cubic Y2O3 in Ia-3, F on O's site next to Ge on Y's site, charge -1, spin 1/2, on the Y site with 6 O at a mean 2.28 Å, about C1 symmetry, nucleus: F with 3 Y at 2.20 to 2.38 Å, part of the defect, 2.93 Å from the atom with the most spin | HSE06 (remark: in a test radical the isotropic part was over 25% off the all-electron value) | isotropic ¹⁹F hyperfine coupling constant -28.2 MHz | anisotropic ¹⁹F hyperfine constant b (A∥ = a + 2b) -4.00 MHz